Simulation summary

1. HgGaSbTe in R3m: DFT-r2SCAN formation energy per atom -0.2 eV atom⁻¹
2. CeNiB4 in #139: DFT-r2SCAN formation energy per atom -0.6 eV atom⁻¹
3. ScTa2S6 in #12: r2SCAN+rVV10 formation energy per atom -1.4 eV atom⁻¹
4. Ba3Zn2Al in C2/c: DFT-r2SCAN formation energy per atom -0.2 eV atom⁻¹
5. LaRhPdGe2 in #129: DFT-r2SCAN formation energy per atom -0.9 eV atom⁻¹
6. Hf3SiN2 in #194: DFT-r2SCAN formation energy per atom -1.4 eV atom⁻¹
7. YbCl2 in Pbca: DFT-r2SCAN formation energy per atom -2.6 eV atom⁻¹ [lab value: formation enthalpy = -191.1 kcal/mol, or -2.762 eV/atom (298 K)]
8. DyRhSb in #62: DFT-r2SCAN formation energy per atom -1.1 eV atom⁻¹
9. TiNb2C2 in #166: DFT-r2SCAN formation energy per atom -0.8 eV atom⁻¹
10. Lu2CdO4 in Fd-3m: DFT-r2SCAN formation energy per atom -3.0 eV atom⁻¹
11. Ca3Ni4Cr(SO4)8 in #2: r2SCAN+U formation energy per atom -1.9 eV atom⁻¹
12. HAs3O6 in #14: DFT-HSE06 formation energy per atom -1.2 eV atom⁻¹
13. Sr23PtNb4O32 in Cm: DFT-r2SCAN formation energy per atom -3.0 eV atom⁻¹
14. Y2Mn3RuGe4 in #115: DFT-r2SCAN formation energy per atom -0.6 eV atom⁻¹
15. Sr8Hg7CdS16 in #2: HSEsol formation energy per atom -1.3 eV atom⁻¹
16. ScV3O9 in P21/m, no spin: DFT-HSE06 formation energy per atom -2.5 eV atom⁻¹
17. Pr4SbTe3 in #139: r2SCAN+rVV10 formation energy per atom -1.7 eV atom⁻¹
18. Ag5Al in C2/m: DFT-r2SCAN formation energy per atom 0.0 eV atom⁻¹
19. NaSrFe4As4 in #65: DFT-r2SCAN formation energy per atom -0.5 eV atom⁻¹
20. KLi2BN2 in #139: DFT-r2SCAN formation energy per atom -0.9 eV atom⁻¹
21. Y2Pt4AlSi3 in P-4m2: DFT-r2SCAN formation energy per atom -1.2 eV atom⁻¹
22. KMn5(SeO3)6 in #15: r2SCAN+U formation energy per atom -1.5 eV atom⁻¹
23. zircon-type HoVO4: r2SCAN+rVV10 formation energy per atom -3.4 eV atom⁻¹
24. AgMg2AlTe4 in #121: DFT-r2SCAN formation energy per atom -0.7 eV atom⁻¹